DFT results

A Zn atom (neighbours O at 1.98, 2.07, 2.12 and 2.17 Å; H at 1.73 Å; nearest metal Zn at 2.78 Å; 1.73 Å from the defect) at interstitial H (charge -1; as H on metal; nearest metals Zn at 1.7 Å, In at 1.9 Å, Zn at 2.6 Å, Ga at 2.8 Å and Ga at 3.0 Å) in melt-quenched amorphous InGaZnO4 (quench rate 270 K/ps) was studied in r²SCAN (remark: not checked against measurements; a learned potential made the glass; usually not the lowest form at this charge; without the cell's charged background, about 0.2 eV higher per unit of positive charge; with the core hole its sign may differ), where its initial-state ΔBE(Zn 1s) vs. the Zn mean in the defect-free film equals 0.43 eV and its change in the atom's initial-state Zn 1s binding energy on introducing the defect equals 0.02 eV.